Calculated properties

Formula; Space group; Functional; Volume [Å³/atom]
I₃RuY₃; P2₁/m, #11; DFT-r2SCAN; 32.6